Simulation summary

With r2SCAN meta-GGA, we obtain for a La–vacancy defect pair (La_Zr–V_O) in zircon (ZrSiO₄) (charge -1, atom: Zr with 7 O at 2.09 to 2.28 Å, 2.3 Å from the defect) (remark: the vacancy's electrons may be shared out unevenly) a QTAIM atomic charge of Zr in the ground state of 2.63 e and a change in Zr Bader charge relative to the perfect crystal of -0.12 e.
Calculations on an O atom (neighbours Ga at 2.01 Å (which has 5 O), In at 2.04 Å (5 O), Ga at 2.08 Å (5 O), Ga at 2.18 Å (5 O)) in amorphous In-Ga-Zn-O (In:Ga:Zn = 2:3:1) (defect-free, quenched sample 1, 1 eV broadening, energy scale calibrated to ZnO's measured peak) with LAK with a full core hole on r2SCAN geometries (remark: not checked against measurements; a learned potential made the glass) yield an O K-edge absorption cross section at the 1st of 4 peaks of 1.22 Mb, an O K-edge XAS peak cross-section (peak 2 of 4) of 0.64 Mb, an O K-edge absorption cross section at the 3rd of 4 peaks of 0.60 Mb and an O K-edge absorption cross section at the 4th of 4 peaks of 0.56 Mb.
Calculations on the reaction Ir(MeCp)(chd)* → Ir(cyclo[C(CH2)CHCHCHCH])(chd)* + H* on Ir(211) (chd: 1,3-cyclohexadiene) with r2SCAN+rVV10//rev-vdW-DF2 (remark: the same calculation in rev-vdW-DF2 missed its lab check; an adsorbate's ring lies on the surface, and has nearly left its metal) yield a barrier height from the adsorbed reactant to the transition state of 1.45 eV.
With r2SCAN meta-GGA, we obtain for a W atom (bonded to 2 O at 2.10 to 2.17 Å and 7 W at 2.64 to 3.19 Å; bonded to the added O; in the electrode's outer plane) at interstitial O (1.4 Å outside the electrode's outer plane) in a stack of sandwich of non-crystalline Al₂O₃ between tungsten (110) slabs enriched in oxygen by 6.2 atoms per nm² (remark: one small model of the interface; the stack has a lower, rebuilt form) a tungsten net charge from Bader partitioning of the ground-state density of 0.52 e.
Calculations on the first intermediate of Si-N bond rupture in Si(NH₂)₂(OH)-NHSiH₃ (cluster representation of silicon nitride) by F⁻ in water (1 further explicit water, etchant at 1 mol/L, associative path; at this point: adduct) with B3LYP-D4/C-PCM yield a Si–N distance to the leaving group of 1.754 Å, a new Si–F bond length of 1.795 Å and a ∠(new ligand–central atom–leaving group) of 87 °.
Calculations on a Bi–vacancy defect pair (Bi_Ge–V_Ge) in diamond-cubic Ge (space group Fd-3m) (at the measured lattice, charge -2, spin 1/2, about Cs symmetry, nucleus: Ge with 4 Ge at 2.45 to 2.46 Å, 4.24 Å from the atom with the most spin, mean of 2 alike) with DD-PBE0 on HSE06 geometries (remark: probably depends on the cell's size; sensitive to the k-mesh; the isotropic part lacks core polarization) yield an isotropic ⁷³Ge hyperfine constant of -2.95 MHz and an anisotropic ⁷³Ge hyperfine coupling constant b (A∥ = a + 2b) of -1.07 MHz.
With HSE06 + transition-state theory with a kT/h prefactor, we obtain for a Si dangling bond (backed by three Si, a centre of the Pb family) near the interface of Si(001)/SiO₂ interface, model 3 (0.9 Å into the Si from interface 1, total charge 0, reaction: Si-H + NH3 → Si-NH2 + H2) (remark: one path at one site in one model; not checked against measurements) a log10 kf (kf in s⁻¹, ZPE-corrected) at 125 °C of -2.5, a log10 kf (kf in s⁻¹, ZPE-corrected) at 400 °C of 4.1, a log10 of the ZPE-corrected reverse rate constant in s⁻¹ at 125 °C of -1.5 and a log10 of the ZPE-corrected reverse rate constant in s⁻¹ at 400 °C of 4.6.
With HSE06-D3(BJ)//r2SCAN+rVV10 with a CCSD(T) cluster correction, we obtain for the etch step (*O)3Si(OH) + HF(g) + HF(g) → (*O)2SiF(OH) + *OH + HF(g) (HF breaking the Si-O back bond, with a second HF as the proton's relay) on TMS-functionalized amorphous SiO₂ with 2.1 O-TMS groups/nm² and 2.1 OH groups/nm² (at the Si that starts bonded to O at 1.60, O at 1.61, O at 1.62 and O at 1.65 Å, whose 1.60 Å bond breaks, 1.45 nm² cell) (remark: not checked against measurements; one patch of a glass that a learned potential made; one site of one small amorphous model) an energy of co-adsorption of both molecules prior to reaction (exothermic negative) of -0.94 eV, a ΔE_rxn with reactants and products at infinite separation of 0.58 eV and a reaction energy from separated reactants to adsorbed products of 0.22 eV.
Calculations on 4H polytype SiC(11-20), adsorbed S coverage 7.5 nm⁻² on the initially clean surface (1.07 nm² cell) with r2SCAN+rVV10 (remark: from a provisional projection) yield a ⟨ICOHP⟩ of intact Si–C back bonds, before modification, surface Si sites taking up 1 added S of -8.54 eV and a mean ICOHP of the intact Si–C back bonds after modification, for surface Si bonded to 1 added S of -6.53 eV.
Calculations on the recoil ejection of I from the surface of Si(100)-(2×1), with one H on each dimer atom, then modified (H replaced by I: 0.8 per nm²) (kick along the outward normal to the I atom, which has 1 I-Si bond to the surface and is outermost, 1.18 nm² cell at 0 K) with r2SCAN meta-GGA (remark: this method missed its lab check on differences between elements' cohesive energies) yield an unrelaxed removal energy of neutral I (all atoms fixed) of 3.07 eV.
With r2SCAN meta-GGA, we obtain for S on P's site next to interstitial H in zinc-blende InP (space group F-43m) (charge 0, C3v symmetry, local vibrational mode: the 4th highest of 4 found about its light atoms, in a phonon gap) (remark: its lab check passed, but had no case like this; the structure may be metastable in r2SCAN) a harmonic vibrational wavenumber of 197 1/cm and an ω_harm (³²S → ³⁴S at the defect S atom) of 193 1/cm.
With RPBE//rev-vdW-DF2, we obtain for the H₂* → 2H* step on Rh(111) precovered with N,N'-dimethylacetamidinate (Me-amd) at 2.5 per nm² (1.57 nm² cell, Me-amd: N,N'-dimethylacetamidinate) (remark: the clean surface's cell may differ in width) a ΔΔE_TS (covered − clean, each vs. gas phase) of 0.18 eV.
Calculations on the reaction ZrCp2Cl2* → Zr(cyclo[CCHCHCHCH])CpCl2* + H* on Si-terminated ZrSi2(021) (axes c < a < b) with rev-vdW-DF2 (remark: this method missed its lab check; the barrier may be far too high, as the path may not begin at the reactant's lowest pose) yield a barrier height from the adsorbed reactant to the transition state of 1.11 eV and an apparent activation barrier, referenced to the gas-phase reactant of 0.01 eV.
With r2SCAN meta-GGA, we obtain for a Zn atom (bonded to 4 O; 3.93 Å from the defect) at an O vacancy holding one H (charge -1; as H on metal; the missing O was bonded to 4 Zn; nearest metals Zn at 1.7 Å, Zn at 1.8 Å, Zn at 1.9 Å, Zn at 2.1 Å and Zn at 3.2 Å) in amorphous In-Zn-O with In:Zn = 1:5 (remark: not checked against measurements; a learned potential made the glass; it may ionize in a larger cell; metals trap two of the electrons, and in HSE06 such forms are almost never as stable as charge +1; without the cell's charged background, about 0.2 eV higher per unit of positive charge; with the core hole its sign may differ) a Zn 1s XPS binding energy shift (initial-state approximation) referenced to the mean of all Zn sites in the defect-free film of -0.20 eV and a defect-induced initial-state shift in the Zn 1s binding energy of the same atom of 0.02 eV.
With r2SCAN+rVV10 on r2SCAN geometries, we obtain for a single W impurity in porous organosilicate glass (SiCOH) with methyl groups numbering two-thirds of the Si atoms (charge 0, mean over cells) (remark: not checked against measurements; the glass is a bond-switching model; a saddle is unconfirmed; a lower path may be missing; charge or spin leaves the guest in some cells; an electronic state is unsure) an activation barrier for moving 10 Å from the ground-state site of 4.83 eV.
With ωB97M-V/SMD//B3LYP-D4 with 12 explicit outer waters, we obtain for the aqueous equilibrium [Sn(CH3N5)(OH)(H2O)2]⁺ ⇌ [Sn(CH2N5)(OH)(H2O)2] + H⁺ (ligand, in any protonation state: 5-aminotetrazolate) (remark: this method missed its lab check; the method's mean absolute error on like measurements is 1.6 log units) a −log Ka at 25 °C of 2.1 and a ΔrG⦵(25 °C) of 12.1 kJ mol⁻¹.
Calculations on the reaction HCN* → CH* + N* on Si-terminated tetragonal WSi2(112) precovered with 12.1 N per nm² (1.24 nm² cell) with r2SCAN+rVV10//rev-vdW-DF2 (remark: the same calculation in rev-vdW-DF2 missed its lab check on clean surfaces' barriers; the surface itself rearranges; the layer rearranges into a lower form than its reference; the layer has a lower arrangement that the search missed; the barrier may be too high, as the path starts above the reactants' lowest state; the saddle has no imaginary mode on a rigid slab; counts from the reactant's rearranged layer; the top may be too high, as its layer is in a higher form than the reactant's; may include a further rebuilding of the surface; a lower path, on which other bonds change too, may exist; the barrier may be too low, as DFT didn't follow the whole path) yield a barrier height from the adsorbed reactant to the transition state of 1.96 eV.
With DD-PBE0 on HSE06 geometries, we obtain for a Ca–Hf defect pair (Ca_Y–Hf_Y) in cubic Y₂O₃ (space group Ia-3) (charge -1, spin 1/2, on the Y site with 6 O at a mean 2.28 Å and the Y site with 6 O at a mean 2.28 Å, about C1 symmetry, nucleus: Hf with 6 O at 2.06 to 2.20 Å, part of the defect, 3.53 Å from the atom with the most spin) (remark: hardly checked against measurements for such a metal; the isotropic part lacks core polarization) an isotropic hyperfine coupling constant of ¹⁷⁷Hf of 9.84 MHz and a ¹⁷⁷Hf dipolar HFC A_dip (A∥ = A_iso + 2A_dip) of 0.14 MHz.
Calculations on a C atom (bonded to H, 2 C and Co; one of 5 alike) of intact adsorbed CoCp(CO)2 on OH-terminated m-ZrO₂(-111) (4.5 bridging OH nm⁻²) (coverage 0.75 per nm²) with PBEsol ΔSCF on r2SCAN+rVV10 geometries (remark: its lab check passed, but had no case like this) yield a BE(C 1s) relative to E_vac of the surface prior to adsorption (single-line experimental calibration) of 290.46 eV.
With LAK on r2SCAN geometries, we obtain for a Ga atom (bonded to 4 O at 1.83 to 1.91 Å) in amorphous In-Ga-Zn oxide (In:Ga:Zn = 3:1:1) (defect-free, quenched sample 5) (remark: such values missed their lab check; a learned potential made the glass) a C_Q(⁷¹Ga) of -17.4 MHz.
With harmonic transition-state theory on optB88-vdW//rev-vdW-DF2, we obtain for *Al(C₂H₅)₂Cl → *Al(C₂H₅)₂ + *Cl on Ni₂Al₃(10-11) (Al-terminated) (remark: the same calculation in rev-vdW-DF2 missed its lab check on barriers) a log10 of the forward rate coefficient in s⁻¹ at 200 °C of 8.3, a log10 of the forward rate coefficient in s⁻¹ at 300 °C of 8.9, a log10 of the forward rate coefficient in s⁻¹ at 400 °C of 9.4, a log10 of the reverse rate constant in s⁻¹ at 300 °C, per site at unit coverages of 8.8 and a common logarithm of the reaction probability per molecule striking the surface from the gas at 300 °C of 0.0.
With finite-field PBEsol, we obtain for those unreacted As-H bonds that were held in place (6 per cell) around the step O-H* + SiMe3(NMe2) → O-SiMe3* + HNMe2 on GaAs(110), with one OH on each top Ga and one H on each top As (1.4 nm² cell) (remark: not checked against measurements; the product may have lower forms; each bond is taken as a local mode) a ΣI_IR of their stretches (after the step, E ∥ surface normal) of 11 km/mol.
With rev-vdW-DF2, we obtain for the band of the Si-O stretch of O bonded to two Hf and Si (one mode per cell) at the reacting site after the step O-H* + SiMe3(NMe2) → O-SiMe3* + HNMe2 on hydroxylated (-111) face of monoclinic-phase HfO₂ with singly coordinated OH at 2.3 nm⁻² and bridging OH at 2.3 nm⁻² (1.3 nm² cell) (remark: not checked against measurements; the product may have lower forms) an IR intensity per cell with the field normal to the surface of 180 km/mol.
With LAK on r2SCAN geometries, we obtain for an O atom (bonded to 2 In and 2 Zn at 1.97 to 2.20 Å) in amorphous In-Ga-Zn-O (In:Ga:Zn = 5:1:3) (defect-free, quenched sample 6) (remark: such values missed their lab check; a learned potential made the glass) a NQCC C_Q for ¹⁷O of 1.92 MHz.